Computed values

DFT (r2SCAN) gives Li3BrI2 (space group I4/mmm) a unit-cell parameter a of 4.146 Å, a c-axis lattice parameter of 17.71 Å, a ρ of 3.868 g/cm^3, an average distance from each atom to its closest neighbor of 2.775 Å and a mean separation ⟨d⟩ between lithium and its 6 closest neighbors of 2.942 Å.